| compound | system | method | remark | desorption energy of the gaseous product [eV] |
|---|---|---|---|---|
| amorphous SiO2 with a surface OH density of 4.1 nm⁻² | etch step (*O)SiF3 + PF3(g) → *OPF2 + SiF4(g) (PF3 breaking the last Si-O back bond; once the site has reacted with 2 HF), at the Si that starts bonded to F at 1.56, F at 1.57, F at 1.57 and O at 1.60 Å, whose 1.60 Å bond breaks, 1.45 nm² cell | RPBE//r²SCAN+rVV10 | not checked against measurements; a better way to the gas may need less; one patch of a glass that a learned potential made; one site of one small amorphous model; the surface is metastable, as it has a lower form | -0.42 |